DFT results

DFT (PBEsol) run on Mg₂Pd₃Zn₄ in C2/m, (010) slab, thickness t = 7.8 Å finished: surface energy = 1.36 J/m²
DFT (r2SCAN) run on La₂PtAs in Cmcm finished: volume = 27.6 Å³ per atom
DFT (PBEsol) run on Ba₄LaO₅ in I4 finished: volume = 19.7 Å³ per atom
DFT (r2SCAN) run on SrPdAu₄ in P-6m2 finished: lattice constant a = 5.618 Å, lattice constant c = 4.544 Å
DFT (r2SCAN) run on Y₃Ir₂In₄ in P-6, Au substitutional on Ir (next to 3 In and 6 Y), Au doping level: 8.33% finished: lattice constant a = 7.773 Å, lattice constant c = 3.897 Å, mean distance from the doped site to its 9 nearest neighbours = 3.012 Å, change in volume per atom = 0.478 %
TASK run on HgCoC4N4Se4 in I-4, B substituting for C, 25% B finished: net spin moment of the cell = 4.002 μB, largest spin moment on one atom = 2.886 μB
HISS run on PrCo₂B₂ in I4/mmm finished: theoretical band gap = 0.00 eV
DFT-LDA run on Ba₃NF₃ in P2₁/m (remark: doubtful: it includes the strain energy of another functional's geometry) finished: formation energy = -3.06 eV per atom
DFT (PBEsol) run on Ga₄AlAs₄Sb in R3m, (11-20) slab, thickness t = 4.1 Å finished: theoretical band gap = 1.46 eV
DFT (PBEsol) run on Mg₂GdNi₉ in R-3m, neutral Ni vacancy (site 3 of 3), supercell of 36 atoms finished: density of states within about 0.4 eV of the Fermi level = 1.107 states/eV per atom, spin polarisation near the Fermi level = -12.97 %, largest spin moment on one atom = 6.920 μB
DFT (r2SCAN) run on Tl₂CuAsO₄ in P2₁, neutral Tl vacancy (4-fold site), supercell of 32 atoms finished: theoretical widest gap near the Fermi level = 2.260 eV, theoretical gap between filled and empty levels = 0.000 eV
hybrid DFT (HSE06) run on TiAgAl₂ in P4/mmm, neutral Ti-on-Ag antisite, supercell of 32 atoms finished: density of states within about 0.4 eV of the Fermi level = 0.406 states/eV per atom
DFT-LDA run on WSi2C3 in I-4m2, (100) surface, 4.7 Å film finished: ionization potential = 5.35 eV
PET-OMat-S (machine-learned potential) run on Ni₂SnSb in Pbcm finished: lowest optical phonon at the zone centre (negative if imaginary) = 71.51 cm⁻¹
DFT (PBEsol) run on TiNbMoCo in Imm2, (100) slab, thickness t = 6.4 Å finished: density of states within about 0.2 eV of the Fermi level = 1.401 states/eV per atom, spin polarisation near the Fermi level = -1.10 %, largest spin moment on one atom = 0.705 μB
DFT (r2SCAN) run on CuAg2InP2O8 in C2/m finished: formation energy = -1.72 eV per atom
r2SCAN+D3(BJ) run on Sn₃PtS₆Se₂ in P3m1, neutral S-on-Se antisite (next to 3 Pt), supercell of 36 atoms finished: mean outward shift of the defect site's first shell of neighbours = -0.038 Å, largest shift of a host atom = 0.047 Å
DFT (PBEsol) run on Ga₂AlAs₃ in I-4m2, biaxially strained by -1.2% in the (001) plane finished: lattice constant a = 3.963 Å, lattice constant c = 17.29 Å
hybrid DFT (HSE06) run on Nb₂IrRh in P4/mmm, Ta substitutional on Nb, sublattice concentration 1/16 finished: substitution energy = -0.22 eV
MACE-MPA-0 (machine-learned potential) run on bcc Fe, substitutional Mg, sublattice concentration 1/32 finished: substitution energy = 0.88 eV
hybrid DFT (HSE06) run on Ge₃Si₃C₄ in C2 finished: density of states within about 0.4 eV of the Fermi level = 0.085 states/eV per atom
hybrid DFT (HSE06) run on Mg₂Zn₃S₄Se in Cm, (010) slab, thickness t = 7.8 Å finished: theoretical smallest direct gap = 3.753 eV
PBEsol+DMFT run on YCo₂SiP in I4mm, C substitutional on P, sublattice concentration 1/5 finished: largest lasting moment of a d shell in the paramagnet = 0.249 μB, largest instantaneous moment of a d shell = 1.399 μB
DFT (r2SCAN) run on Cd3Zn2Te5 in Cm, (010) surface, 6.7 Å film finished: electron affinity = 3.47 eV